1. Cu₂MgSn₃S₈ (copper magnesium tin sulfide) (No. 166): r²SCAN+rVV10 modulus of rigidity (G) 38 GPa, Young's modulus 98 GPa
2. Nb₃GaSi₅ (niobium gallium silicide) (No. 5), (130) face: DFT-r2SCAN surface energy γ 2.1 J/m2
3. GaAsS4 (I-4): r²SCAN+rVV10 K_0 26 GPa
4. SrMgBiI (strontium magnesium bismuth iodide) (No. 164): r²SCAN+rVV10 magnetic moment 0.0 μB per atom
5. ordered TlIn₀.₇₅Al₀.₂₅S₂ (No. 194): r²SCAN+rVV10 mean atomic volume 23 Å³/atom
6. Sr₂₉Sm₂O₃₂ (strontium samarium oxide) (No. 139): DFT-r2SCAN theoretical density 5.12 g/cm3
7. Nb₂S₃ (niobium sulfide) (No. 194): DFT-r2SCAN magnetic moment 0.0 μB per atom
8. SnSb₃S₃Br₅ (No. 1): r²SCAN+rVV10 theoretical density 4.83 g/cm3, energy relative to the most stable decomposition products 38 meV/atom, cohesive energy 2.91 eV per atom
9. ZnIn3V4O16 (P2/m): r²SCAN+U mean atomic volume 13 Å³/atom
10. CuSbS₃ (No. 148): r²SCAN+rVV10 modulus of rigidity (G) 23 GPa, Young's modulus 58 GPa
11. RaCo2F6 (Fm-3m), ion: F, by: vacancy, directions: 3: HSE06 (on a learned potential's structures, which DFT didn't relax again where its forces were small, with any size correction from that potential's own relaxations, and in HSE06's lattice) (remark: here with no correction for the supercell's size) activation energy for fluorine migration in all three dimensions by the vacancy mechanism, calculated with HSE06 0.45 eV
12. Cu2In2Se3S (C2): derived from HSE06, and from the study of doping limits (r²SCAN, against HSE06's band edges) doping-limit window width 1.26 eV
13. Pm₄NiO₇ (promethium nickel oxide) (No. 12): DFT-r2SCAN formation enthalpy -3.2 eV per atom
14. ZrRuAs (zirconium ruthenium arsenide) (No. 189): DFT-r2SCAN mean atomic volume 16 Å³/atom
15. LiAlSiTe₂Se₂ (No. 5): r²SCAN+rVV10 mean atomic volume 28 Å³/atom
16. ilmenite-type MgGeO₃ (No. 148), H in an interstitial position (Hᵢ): derived from HSE06, and from the study of a defect (r²SCAN, against HSE06's band edges, with one trapped carrier's self-interaction removed), and from the study of a defect (r²SCAN, against HSE06's band edges) formation energy of H⁺ with the Fermi level at the H donor level 3.00 eV
17. MnBe2P2 (P-3m1), interstitial H: DFT-r2SCAN E_bind (single H interstitial) -1.37 eV, V(host + one H atom) − V(host) 3.3 Å³
18. RbLaTa₂O₇ (rubidium lanthanum tantalum oxide) (No. 123): DFT-HSE06 calculated smallest direct gap 4.07 eV, theoretical density 6.84 g/cm3
19. SrVSi₂O₆ (No. 15): r²SCAN+U magnetic energy difference ΔE = E_other − E_FM (lowest-energy other order) -38 meV per magnetic atom
20. Fe₅GeSi₂(011) surface (No. 63): DFT-r2SCAN surface energy γ 1.7 J/m2
21. Pd₃Se₄ (palladium selenide) (No. 227): DFT-HSE06 calculated VBM–CBM gap 0.0 eV
22. Ba₆SrPdSn₈O₂₄ (No. 38): r²SCANh formation enthalpy -2.3 eV per atom
23. Al₄BiSb₃ (aluminum bismuth antimonide) (No. 121): r²SCAN+rVV10 mean atomic volume 30 Å³/atom
24. YBiW2N6 (R3), (11-20) surface: DFT-r2SCAN surface energy γ 1.2 J/m2